Calculated properties

| crystal | symmetry | system | method | remark | result |
|---|---|---|---|---|---|
| gaseous Mo(CO)(PMe3) | - | name: carbonyl(trimethylphosphine)molybdenum | binary-encounter-Bethe (BEB) theory on Hartree-Fock orbitals with an ωB97M-V threshold | not checked against measurements; Hartree-Fock's electronic state may differ from DFT's | Maxwellian electron-impact ionization rate coefficient at Te = 2 eV 2.1e-15 m³/s; Maxwellian electron-impact ionization rate coefficient at Te = 3 eV 9.8e-15 m³/s; Maxwellian electron-impact ionization rate coefficient at Te = 5 eV 4.3e-14 m³/s; Maxwellian electron-impact ionization rate coefficient at Te = 10 eV 1.8e-13 m³/s |
| the reaction Ru(CH2CHCHCH2)* → Ru(CH2CHCHCH)* + H* on Ru(0001) | - | - | harmonic transition-state theory on rev-vdW-DF2 | this method missed its lab check on barriers | log10 of the forward rate coefficient in s⁻¹ at 200 °C 10.6; log10 of the forward rate coefficient in s⁻¹ at 300 °C 11.1; log10 of the forward rate coefficient in s⁻¹ at 400 °C 11.4; log10 of the reverse rate coefficient in s⁻¹ per surface site at 300 °C, for unit coverages of the reacting species 7.6 |
| TaSi2 | P6222 | W migration by the vacancy mechanism, on Ta's site, paired with a vacancy of Ta | PBEsol on r²SCAN geometries | the same calculation in r2SCAN missed its lab check; a lower path may be missing | extrinsic diffusion activation energy (fixed vacancy concentration) 5.60 eV |
| bare Mo(110) versus amorphous Si3N4 with 4.3 NH2 and 4.3 NH per nm² | - | initial uptake of MoCl5 after the inhibitor 1-octanethiol (100 Pa; a full layer wherever it stays), precursor at 10 Pa | transition-state theory on r²SCAN+rVV10 (no better than guessing on published processes) | this method missed its lab check on sticking probabilities; first steps on ideal surfaces, not a film's selectivity; one patch of a glass that a learned potential made; the slab has a lower form; this approach missed its lab check on selectivity; uptake on Mo(110) is rough; uptake on Si3N4 may be too high | log10 of the uptake rate ratio of Mo(110) to Si3N4 at 250 °C -19.2; log10 of the uptake rate ratio of Mo(110) to Si3N4 at 400 °C -15.9; log10 of the uptake rate ratio of Mo(110) to Si3N4 at 550 °C -13.3 |
| single gas-phase pair of neutral C and Lu atoms | - | lowest electronic state found, head-on collision, by centre-of-mass energy | scalar-relativistic Hartree-Fock | not checked against measurements | minimum interatomic separation R_min in a collision at 3000 eV 0.2874 Å |
| β-Si3N4 | P6_3/m | arsenic incorporated on the nitrogen sublattice, on the N site with 3 Si neighbours at a mean 1.73 Å, net spin 0 μB at charge +2 and 1 μB at charge +1 | DD-r²SCAN | one charge is never the lowest (negative U); such barriers missed their lab check, and real ones can be far lower | Eb (Marcus), electron capture, q = +2 1.55 eV |
| the Σ99 (557)[1-10] symmetric tilt grain boundary in fcc Au | - | - | DFT (r2SCAN) | not checked against measurements; a lower structure may exist; may depend on the cell's size | W_sep (to plain, relaxed crystal faces) 1.58 J m⁻² |
| loss of one Cl atom from adsorbed SiH2Cl2 to the Ni/Si-terminated NiSi(111) surface, leaving SiH2Cl* and Cl* | - | - | optB88-vdW//rev-vdW-DF2 | the same calculation in rev-vdW-DF2 missed its lab check; the saddle is mainly another motion than the bond's breaking; further bonds break past the saddle | forward activation barrier from the adsorbed reactant 0.41 eV; apparent activation energy relative to the gas-phase reactant -0.08 eV |